DFT results

ZrCoP (Pnma), r2SCAN structure, axes b < a < c; r²SCAN + SOC; ballistic conductance per unit area across the (001) plane 0.0558 ×10¹⁵ S/m²; ballistic conductance per unit area across the (100) plane 0.0458 ×10¹⁵ S/m²; ballistic conductance per unit area across the (010) plane 0.0713 ×10¹⁵ S/m²; ballistic conductance per unit area across the (110) plane 0.0667 ×10¹⁵ S/m²; ballistic conductance per unit area across the (101) plane 0.0537 ×10¹⁵ S/m²; ballistic conductance per unit area across the (011) plane 0.0689 ×10¹⁵ S/m²
YPd2Ge (Pnma), r2SCAN structure, axes c < b < a; LAK; ballistic conductance per unit area across the (001) plane 0.165 ×10¹⁵ S/m²; ballistic conductance per unit area across the (100) plane 0.225 ×10¹⁵ S/m²; ballistic conductance per unit area across the (010) plane 0.302 ×10¹⁵ S/m²; ballistic conductance per unit area across the (110) plane 0.254 ×10¹⁵ S/m²; ballistic conductance per unit area across the (101) plane 0.195 ×10¹⁵ S/m²; ballistic conductance per unit area across the (011) plane 0.226 ×10¹⁵ S/m²
Sc3P (Pnma), r2SCAN structure, axes c < a < b; DFT-HSE06; ballistic conductance per unit area across the (001) plane 0.0722 ×10¹⁵ S/m²; ballistic conductance per unit area across the (100) plane 0.0746 ×10¹⁵ S/m²; ballistic conductance per unit area across the (010) plane 0.130 ×10¹⁵ S/m²; ballistic conductance per unit area across the (110) plane 0.102 ×10¹⁵ S/m²; ballistic conductance per unit area across the (101) plane 0.0772 ×10¹⁵ S/m²; ballistic conductance per unit area across the (011) plane 0.0998 ×10¹⁵ S/m²
Zr₃Cu₄Si₆ (I4/mmm), DFT-r2SCAN optimised crystal structure; DFT-HSE06; ballistic conductance per unit area across the (001) plane 0.162 ×10¹⁵ S/m²; ballistic conductance per unit area across the (100) plane 0.362 ×10¹⁵ S/m²; ballistic conductance per unit area across the (110) plane 0.337 ×10¹⁵ S/m²; ballistic conductance per unit area across the (101) plane 0.360 ×10¹⁵ S/m²; ballistic conductance per unit area across the (111) plane 0.336 ×10¹⁵ S/m²
YNi₂Si₂ (I4/mmm); r²SCAN + SOC (remark: not checked against measurements); ballistic conductance per unit area across the (001) plane 0.780 ×10¹⁵ S/m²; ballistic conductance per unit area across the (100) plane 0.667 ×10¹⁵ S/m²; ballistic conductance per unit area across the (110) plane 0.639 ×10¹⁵ S/m²; ballistic conductance per unit area across the (101) plane 0.710 ×10¹⁵ S/m²; ballistic conductance per unit area across the (111) plane 0.667 ×10¹⁵ S/m²; average Sharvin conductance per unit area over all plane orientations 0.721 ×10¹⁵ S/m²
In₃Te₄ (R3̄m), DFT-r2SCAN optimised crystal structure; DFT-HSE06 (remark: without dispersion, so weakly bound layers or chains may lie too far apart); ballistic conductance per unit area across the (0001) plane 0.0653 ×10¹⁵ S/m²; ballistic conductance per unit area across the (101̄0) plane 0.214 ×10¹⁵ S/m²; ballistic conductance per unit area across the (112̄0) plane 0.212 ×10¹⁵ S/m²; ballistic conductance per unit area across the (101̄1) plane 0.213 ×10¹⁵ S/m²
Li₂BaSi (Pmmn), r²SCAN geometry, a < c < b setting; DFT-HSE06 (remark: its Fermi surface is small, so slight doping could change this greatly); ballistic conductance per unit area across the (111) plane 0.0221 ×10¹⁵ S/m²
scandium monogermanide (Cmcm); TASK (remark: not checked against measurements); ballistic conductance per unit area across the (111) plane 0.556 ×10¹⁵ S/m²; average Sharvin conductance per unit area over all plane orientations 0.467 ×10¹⁵ S/m²
TiOsGe (Ima2), geometry optimized at the r²SCAN level, axis convention c < a < b; r²SCAN + SOC; ballistic conductance per unit area across the (111) plane 0.163 ×10¹⁵ S/m²
ZrSi2-type LuGe₂, geometry optimized at the r²SCAN level, axis convention c < a < b; DFT-HSE06; ballistic conductance per unit area across the (111) plane 0.634 ×10¹⁵ S/m²
Td-niobium iridium tetratelluride, r2SCAN-optimized geometry with lattice parameters a < b < c; DFT-r2SCAN (remark: without dispersion, so weakly bound layers or chains may lie too far apart; its Fermi surface is small, so slight doping could change this greatly); ballistic conductance per unit area across the (001) plane 0.0287 ×10¹⁵ S/m²; ballistic conductance per unit area across the (100) plane 0.0701 ×10¹⁵ S/m²; ballistic conductance per unit area across the (010) plane 0.0191 ×10¹⁵ S/m²; ballistic conductance per unit area across the (110) plane 0.0673 ×10¹⁵ S/m²; ballistic conductance per unit area across the (101) plane 0.0689 ×10¹⁵ S/m²; ballistic conductance per unit area across the (011) plane 0.0251 ×10¹⁵ S/m²
NaAu2 (Fd-3m), r2SCAN structure; r²SCAN + SOC; ballistic conductance per unit area across the (001) plane 0.473 ×10¹⁵ S/m²; ballistic conductance per unit area across the (110) plane 0.474 ×10¹⁵ S/m²; ballistic conductance per unit area across the (111) plane 0.450 ×10¹⁵ S/m²
L12 ZrIr3 (Pm-3m); DFT-PBEsol (remark: not checked against measurements); ballistic conductance per unit area across the (001) plane 0.973 ×10¹⁵ S/m²; ballistic conductance per unit area across the (110) plane 0.946 ×10¹⁵ S/m²; ballistic conductance per unit area across the (111) plane 0.952 ×10¹⁵ S/m²; average Sharvin conductance per unit area over all plane orientations 0.958 ×10¹⁵ S/m²
LaCuGe2 (Cmcm), r2SCAN structure, axes c < a < b; DFT-r2SCAN; ballistic conductance per unit area across the (001) plane 0.320 ×10¹⁵ S/m²; ballistic conductance per unit area across the (100) plane 0.342 ×10¹⁵ S/m²; ballistic conductance per unit area across the (010) plane 0.199 ×10¹⁵ S/m²; ballistic conductance per unit area across the (110) plane 0.339 ×10¹⁵ S/m²; ballistic conductance per unit area across the (101) plane 0.307 ×10¹⁵ S/m²; ballistic conductance per unit area across the (011) plane 0.317 ×10¹⁵ S/m²
V3PN (Cmcm); DFT-r2SCAN (remark: not checked against measurements); ballistic conductance per unit area across the (001) plane 0.703 ×10¹⁵ S/m²; ballistic conductance per unit area across the (100) plane 0.717 ×10¹⁵ S/m²; ballistic conductance per unit area across the (010) plane 0.512 ×10¹⁵ S/m²; ballistic conductance per unit area across the (110) plane 0.694 ×10¹⁵ S/m²; ballistic conductance per unit area across the (101) plane 0.724 ×10¹⁵ S/m²; ballistic conductance per unit area across the (011) plane 0.645 ×10¹⁵ S/m²
Rh3InPbS2 (R-3m), r2SCAN structure; LAK; ballistic conductance per unit area across the (0001) plane 0.0940 ×10¹⁵ S/m²; ballistic conductance per unit area across the (101̄0) plane 0.190 ×10¹⁵ S/m²; ballistic conductance per unit area across the (112̄0) plane 0.189 ×10¹⁵ S/m²; ballistic conductance per unit area across the (101̄1) plane 0.184 ×10¹⁵ S/m²
AuAl (P2₁/m); DFT-HSE06 (remark: not checked against measurements); ballistic conductance per unit area across the (111) plane 0.534 ×10¹⁵ S/m²; average Sharvin conductance per unit area over all plane orientations 0.546 ×10¹⁵ S/m²
BaMgSi (P4/nmm), DFT-r2SCAN optimised crystal structure; DFT-PBEsol; ballistic conductance per unit area across the (001) plane 0.0463 ×10¹⁵ S/m²; ballistic conductance per unit area across the (100) plane 0.0766 ×10¹⁵ S/m²; ballistic conductance per unit area across the (110) plane 0.0754 ×10¹⁵ S/m²; ballistic conductance per unit area across the (101) plane 0.0693 ×10¹⁵ S/m²; ballistic conductance per unit area across the (111) plane 0.0722 ×10¹⁵ S/m²
SrPd2Si2 (I4/mmm), r2SCAN structure; DFT-PBEsol; ballistic conductance per unit area across the (001) plane 0.621 ×10¹⁵ S/m²; ballistic conductance per unit area across the (100) plane 0.696 ×10¹⁵ S/m²; ballistic conductance per unit area across the (110) plane 0.674 ×10¹⁵ S/m²; ballistic conductance per unit area across the (101) plane 0.701 ×10¹⁵ S/m²; ballistic conductance per unit area across the (111) plane 0.689 ×10¹⁵ S/m²
B11 TiAu (P4/nmm), DFT-r2SCAN optimised crystal structure; r²SCAN + SOC; ballistic conductance per unit area across the (001) plane 0.311 ×10¹⁵ S/m²; ballistic conductance per unit area across the (100) plane 0.631 ×10¹⁵ S/m²; ballistic conductance per unit area across the (110) plane 0.587 ×10¹⁵ S/m²; ballistic conductance per unit area across the (101) plane 0.573 ×10¹⁵ S/m²; ballistic conductance per unit area across the (111) plane 0.558 ×10¹⁵ S/m²
TaReSi (Ima2), geometry optimized at the r²SCAN level, axis convention c < a < b; DFT-HSE06; ballistic conductance per unit area across the (111) plane 0.132 ×10¹⁵ S/m²
Heusler LiAg₂In; TASK (remark: not checked against measurements); ballistic conductance per unit area across the (001) plane 0.797 ×10¹⁵ S/m²; ballistic conductance per unit area across the (110) plane 0.767 ×10¹⁵ S/m²; ballistic conductance per unit area across the (111) plane 0.793 ×10¹⁵ S/m²; average Sharvin conductance per unit area over all plane orientations 0.784 ×10¹⁵ S/m²
ZrSb (P2₁3), DFT-r2SCAN optimised crystal structure; r²SCAN + SOC; ballistic conductance per unit area across the (001) plane 0.389 ×10¹⁵ S/m²; ballistic conductance per unit area across the (110) plane 0.379 ×10¹⁵ S/m²; ballistic conductance per unit area across the (111) plane 0.392 ×10¹⁵ S/m²
BaAg₂Ge₂ (I4/mmm), DFT-r2SCAN optimised crystal structure; LAK; ballistic conductance per unit area across the (001) plane 0.558 ×10¹⁵ S/m²; ballistic conductance per unit area across the (100) plane 0.439 ×10¹⁵ S/m²; ballistic conductance per unit area across the (110) plane 0.432 ×10¹⁵ S/m²; ballistic conductance per unit area across the (101) plane 0.462 ×10¹⁵ S/m²; ballistic conductance per unit area across the (111) plane 0.447 ×10¹⁵ S/m²